Simulation summary

Compound & Symmetry & System & Theory & Remark & Defect formation energy [eV] \\
\hline
SnGeSSe$_{3}$ & C2/m & neutral Va$_\text{Se}$ (site 3 of 3), 24-atom cell, μ$_{i}$ = μ$_{i}$(pure element) & vdW-DF-cx & doubtful: it includes the strain energy of another functional's geometry & 0.80 \\
La3Y2LuO9 & P3m1 & neutral Y vacancy (site 2 of 2), 45-atom cell, from the pure elements & r²SCAN & - & 13.33 \\
BiScO$_{3}$ & R$\bar{3}$ & neutral Va$_\text{Sc}$, 30-atom cell, μ$_{i}$ = μ$_{i}$(pure element) & PBEsol & - & 9.93 \\
La3ScZn4 & P4/mmm & neutral Zn vacancy (5-fold site), 32-atom cell, from the pure elements & HSE06 & doubtful: it includes the strain energy of another functional's geometry & 1.39 \\
Rb2Cd2OSe2 & C2/m & neutral O vacancy, 28-atom cell, from the pure elements & HSE06 & doubtful: it includes the strain energy of another functional's geometry & 2.66 \\
Mo6PtAl & P-4m2 & neutral Al-on-Pt antisite, 32-atom cell, from the pure elements & r²SCAN+SOC & doubtful: it includes the strain energy of another functional's geometry & -0.55 \\
Au$_{2}$Sr$_{2}$Sb & C2/m & neutral Au$_\text{i}$, 30-atom cell, μ$_{i}$ = μ$_{i}$(pure element) & LDA & doubtful: it includes the strain energy of another functional's geometry & 0.49 \\
V$_{5}$Se$_{2}$S$_{2}$ & C2/m & neutral Va$_\text{V}$ (next to 2 S, 2 Se and 8 V), 27-atom cell, μ$_{i}$ = μ$_{i}$(pure element) & r²SCAN+rVV10+SOC & doubtful: it includes the strain energy of another functional's geometry & 1.83 \\